DFT results

Compound & Method & Shortest C–Pt bond length between adsorbate and surface [Å] & Maximum C–C bond distance in the adsorbate [Å] \\
\hline
cyclo[CCHCHCHCHCH](ads) on Pt(111) & rev-vdW-DF2 & 1.97 & 1.47 \\